Calculated properties

DFT-r2SCAN run on Mg3IrGa3Ge2 in No. 189 finished: V_zz at the Ir nucleus = 12.4 ×10²¹ V/m², EFG asymmetry parameter η at the Ir site = 0.00
DFT-r2SCAN run on Pt8Au in Immm, 197Au Mössbauer spectrum finished: ΔE_Q(Au) = 0.17 mm/s, V_zz at the Au nucleus = 1.55 ×10²¹ V/m², EFG asymmetry parameter η at the Au site = 0.39
DFT-r2SCAN run on UAuGe in No. 194, Au-197 Moessbauer spectrometry finished: ΔE_Q(Au) = 2.00 mm/s, V_zz at the Au nucleus = 18.9 ×10²¹ V/m², EFG asymmetry parameter η at the Au site = 0.04
DFT-r2SCAN run on RbNaBiF6 in No. 163 finished: conduction-band effective mass = 14.00 m_e
r2SCAN + SOC run on TaFe2Ru in No. 99 finished: Ta orbital magnetic moment (spin quantization axis along c) = -0.021 μ_B, Ru orbital magnetic moment (spin quantization axis along c) = 0.009 μ_B, orbital contribution to the Ru magnetic moment with spins oriented along the a axis = 0.018 μ_B
r2SCAN+rVV10 run on AuTeCl8 in No. 2 finished: V_zz at the Au nucleus = -3.39 ×10²¹ V/m², EFG asymmetry parameter η at the Au site = 0.56, modulus of the gold nuclear quadrupole coupling e²Qq/h = 44.8 MHz, highest Au NQR frequency = 23.6 MHz
DFT-r2SCAN run on NaCu2(SeO4)2(OH)2 in No. 12 finished: EFG asymmetry parameter η at the Cu site = 0.10
DFT-r2SCAN run on Cu2AuGaSe4 in No. 121, Au-197 Moessbauer spectrometry finished: ΔE_Q(Au) = 0.43 mm/s, V_zz at the Au nucleus = 4.07 ×10²¹ V/m², EFG asymmetry parameter η at the Au site = 0.00
DFT-r2SCAN run on LaAuGaAl2 in Imm2 finished: modulus of the gold nuclear quadrupole coupling e²Qq/h = 25.1 MHz, highest Au NQR frequency = 14.5 MHz
G0W0@PBE run on Rb2Cu2TiS4 in P42/mcm, on the r2SCAN structure finished: calculated smallest valence-to-conduction band separation at the same k-point = 3.31 eV
r2SCAN+U run on Sr2EuV2O8 in No. 166 finished: magnetic Curie temperature = 0.50 K, molecular-field ordering temperature = 1.0 K, Curie-Weiss temperature θ_CW = 1.0 K, magnon energy bandwidth = 0.11 meV
r2SCAN + SOC run on MnCoPt6 in No. 123 finished: Mn orbital magnetic moment (spin quantization axis along c) = 0.030 μ_B, Co orbital magnetic moment (spin quantization axis along c) = 0.042 μ_B, orbital contribution to the Mn magnetic moment with spins oriented along the a axis = 0.037 μ_B, orbital contribution to the Co magnetic moment with spins oriented along the a axis = 0.032 μ_B
r2SCAN + SOC run on Cr3FeP4 in Pm finished: magnetic anisotropy energy density = 0.31 MJ/m³, magneto-crystalline anisotropy energy E_MCA = 0.067 meV per magnetic atom, anisotropy field = 2.9 T, dimensionless magnetic hardness (κ) = 2.34, theoretical maximum energy product = 14 kJ/m³
HSE06 + SOC run on AlGaN (Al fraction 0.5)/In0.3125Al0.5Ga0.1875N heterojunction, pseudomorphic on GaN(0001) (remark: this method failed a lab check: barrier for holes) finished: E_v(Al0.5Ga0.5N) - E_v(In0.3125Al0.5Ga0.1875N) = -0.272 eV
r2SCAN + SOC run on TiVS4 in C2/m finished: V orbital magnetic moment (spin quantization axis along [0.16 0 1]) = -0.020 μ_B
DFT-r2SCAN run on Ti3PdPt2Zn2Al in No. 38 finished: V_zz at the Pt nucleus = 18.3 ×10²¹ V/m², EFG asymmetry parameter η at the Pt site = 0.07
r2SCAN + SOC run on Cr3Fe in Cmmm finished: orbital contribution to the Fe magnetic moment with spins oriented along the a axis = 0.051 μ_B, Fe orbital magnetic moment (spin quantization axis along c) = 0.056 μ_B
r2SCAN with HSE06 band edges run on AgZnAsO4 in No. 82, Mn at the Zn position (MnZn), in equilibrium with the host's decomposition products finished: defect formation energy ΔH_D,q (q = +1, E_F = E_V) = -0.04 eV, defect formation energy ΔH_D,q (q = 0, E_F = E_V) = 0.95 eV
r2SCAN+rVV10 with HSE06 band edges run on Bi2O3(010) on Te(10-10) (remark: this method missed its lab check) finished: E_c(Bi2O3) - E_c(Te) = 0.96 eV
DFT-r2SCAN run on Fe2AlSi in No. 225 finished: magnetic Curie temperature = 17 K, molecular-field ordering temperature = 19 K, Curie-Weiss temperature θ_CW = 19 K
r2SCAN + SOC run on Zr2CoRu in No. 123 finished: magnetic anisotropy energy density = -0.058 MJ/m³, magneto-crystalline anisotropy energy E_MCA = -0.024 meV per magnetic atom
r2SCAN+rVV10 run on SnO2Se2Cl8 in C2/c finished: √⟨u_a²⟩ of Sn at 298 K = 0.146 Å, u_rms(Sn) along b at 298 K = 0.153 Å, 298 K rms displacement ⟨u_c²⟩^(1/2) of tin atoms = 0.149 Å, √⟨u_a²⟩ of O at 298 K = 0.158 Å, u_rms(O) along b at 298 K = 0.185 Å, 298 K rms displacement ⟨u_c²⟩^(1/2) of oxygen atoms = 0.192 Å
r2SCAN + SOC run on BaLaAgSeS2 in Cmcm finished: undoped electrical conductivity over relaxation time at 900 K = 1.6e-05 ×10¹⁸ per Ω m s
DFT-r2SCAN run on Y2IrAu in No. 123, Ir-193 Moessbauer spectrometry finished: ΔE_Q(Ir) = 0.48 mm/s, V_zz at the Ir nucleus = 3.11 ×10²¹ V/m², EFG asymmetry parameter η at the Ir site = 0.00
r2SCAN + SOC run on Bi3SbTe6 in No. 166, valence-band holes (remark: The undoped crystal's own electrons and holes change the coefficient by 10 μV/K or more up to 10¹⁹ per cm³ at 300 K, up to 10²⁰ at 600 K and up to 10²⁰ at 900 K, and the second set's often at heavier doping and lower temperature too. Those values hang on the gap, and on giving electrons and holes the same relaxation time. r2SCAN usually makes a gap too narrow. HSE06 gives these bands a gap of 0.12 eV) finished: S at carrier concentration 1e+18 cm⁻³ and T = 900 K = 14 μV/K
DFT-r2SCAN run on Hf2CoGa in P21/m (remark: The state that began with all its spins parallel has lost its moments, and lies 20 meV per spin above this order in r2SCAN, which is far less than parallel spins do in the model. So its spins don't follow the model, and none of these values can be relied on) finished: mean spins by Hirshfeld partitioning (Co) = 0.90 μB
DFT-r2SCAN run on GaAl3O6 in P-1, neutral Ga vacancy, Ga-rich finished: energy of formation with atoms fixed at their unrelaxed positions = 10.35 eV
DFT-r2SCAN run on TaFe2Ir in No. 123 finished: V_zz at the Ir nucleus = 5.44 ×10²¹ V/m², EFG asymmetry parameter η at the Ir site = 0.00, modulus of the iridium nuclear quadrupole coupling e²Qq/h = 107 MHz, highest Ir NQR frequency = 53.7 MHz
r2SCAN + SOC run on Li2MnCl5 in Cm finished: Mn orbital magnetic moment (spin quantization axis along [0.07 0 1]) = -0.006 μ_B, Mn orbital magnetic moment (spin quantization axis along [1 0 0.87]) = 0.006 μ_B
DFT-r2SCAN run on CaTiIr2 in No. 123 finished: V_zz at the Ir nucleus = 13.7 ×10²¹ V/m², EFG asymmetry parameter η at the Ir site = 0.00, modulus of the iridium nuclear quadrupole coupling e²Qq/h = 269 MHz, highest Ir NQR frequency = 135 MHz
GW (G0W0@r2SCAN) run on half-Heusler HfPdSn finished: calculated band gap E_g = 0.54 eV
r2SCAN+rVV10 with HSE06 band edges run on CdI2 on Bi2Te2S finished: E_c(CdI2) - E_c(Bi2Te2S) = 1.455 eV